rev-vdW-DF2 gives F adatom layer on the (211) face of rhodium (slab cell with a surface area of 1.07 nm²) an eΦ at an adsorbate coverage of 0.9 per nm² of 5.49 eV, an average QTAIM (Bader) charge per adsorbate at 0.9 nm⁻² of -0.60 e, an eΦ at an adsorbate coverage of 3.7 per nm² of 6.44 eV, an average QTAIM (Bader) charge per adsorbate at 3.7 nm⁻² of -0.58 e, an eΦ at an adsorbate coverage of 5.6 per nm² of 6.74 eV and an average QTAIM (Bader) charge per adsorbate at 5.6 nm⁻² of -0.57 e.
RPBE on rescaled r2SCAN geometries predicts that a freestanding [110]-oriented nanowire, 0.6 nm in diameter, of tantalum arsenide (TaAs) (I41md) (wire stoichiometry Ta4As4, 8 atoms in the 1D unit cell) (remark: this method missed its lab check on elements' work functions; partly reconstructed from the ideal cut) has a work function Φ of 4.22 eV.
PBEsol on rescaled r2SCAN geometries predicts that a free-standing 0.48 nm diameter [2-1-10] nanowire of NbSi2 (P6222) (6 atoms per repeat, as Nb2Si4) (remark: this method missed its lab check on elements' work functions; partly reconstructed from the ideal cut; counted from a Fermi level inside its gap) has a work function Φ of 4.34 eV.
PBEsol on rescaled r2SCAN geometries predicts that a freestanding [001]-oriented nanowire, 1.03 nm in diameter, of tungsten disilicide (WSi2) (I4/mmm) (wire stoichiometry W16Si32, 48 atoms in the 1D unit cell) (remark: this method missed its lab check on elements' work functions) has a work function Φ of 4.55 eV.
r2SCAN+rVV10 predicts that coherently strained Ti on Ag(100) (2 monolayers) has a Φ of 4.08 eV, a minimum first-layer–substrate Ag distance of 2.93 Å, a magnitude of the Hirshfeld spin population N↑ − N↓ per atom in the top layer of 0.89 μ_B and a d-band center of the topmost atomic layer (E_F = 0) of 1.15 eV.
rev-vdW-DF2 predicts that an atomic chlorine overlayer on the silicon-terminated (021) face of C49-TiSi2 (unit cell with a < c < b) (slab cell with a surface area of 1.36 nm²) (remark: the surface itself rearranges) has an eΦ at an adsorbate coverage of 8.8 per nm² of 5.58 eV and an average QTAIM (Bader) charge per adsorbate at 8.8 nm⁻² of -0.70 e.
r2SCAN+rVV10 predicts that coherently strained Mo on Al(111) (3 monolayers) has a Φ of 4.62 eV, a minimum first-layer–substrate Al distance of 2.73 Å, a magnitude of the Hirshfeld spin population N↑ − N↓ per atom in the top layer of 0.00 μ_B and a d-band center of the topmost atomic layer (E_F = 0) of -0.13 eV.
r2SCAN+rVV10 predicts that coherently strained Mg on Ta(100) (3 monolayers) has a Φ of 3.67 eV, a minimum first-layer–substrate Ta distance of 2.99 Å and a magnitude of the Hirshfeld spin population N↑ − N↓ per atom in the top layer of 0.00 μ_B.
rev-vdW-DF2 gives an adlayer of atomic Cl on Al/Ni-terminated NiAl(110) (0.94 nm² cell) an eΦ at an adsorbate coverage of 9.6 per nm² of 5.58 eV, an average QTAIM (Bader) charge per adsorbate at 9.6 nm⁻² of -0.70 e, an eΦ at an adsorbate coverage of 10.7 per nm² of 5.34 eV, an average QTAIM (Bader) charge per adsorbate at 10.7 nm⁻² of -0.70 e, an eΦ at an adsorbate coverage of 12.8 per nm² of 5.83 eV and an average QTAIM (Bader) charge per adsorbate at 12.8 nm⁻² of -0.67 e.
DFT-r2SCAN gives a freestanding [111]-oriented nanowire, 1.19 nm in diameter, of tungsten (W) (Im-3m) (19 atoms per period) (remark: this method missed its lab check on elements' work functions) a work function Φ of 4.60 eV.
r2SCAN+rVV10 gives initially bare TaN(100) in its cubic phase, after F-for-N substitution of 5.2 N per nm² at 3 F per N (0.77 nm² slab cell) (remark: a rebuilt layer, which a real surface needn't reach; r2SCAN+rVV10's magnetism here may be an artefact; the slab may be too thin; the starting surface has a lower form) a Φ of 4.05 eV and a ΔWF vs. unmodified surface of 0.93 eV.
rev-vdW-DF2 gives an adlayer of acac on Si-terminated CoSi2(111) (1.49 nm² cell, acac: acetylacetonate) an eΦ at an adsorbate coverage of 2.7 per nm² of 2.97 eV, an average QTAIM (Bader) charge per adsorbate at 2.7 nm⁻² of -1.16 e, an eΦ at an adsorbate coverage of 3.4 per nm² of 2.62 eV and an average QTAIM (Bader) charge per adsorbate at 3.4 nm⁻² of -1.16 e.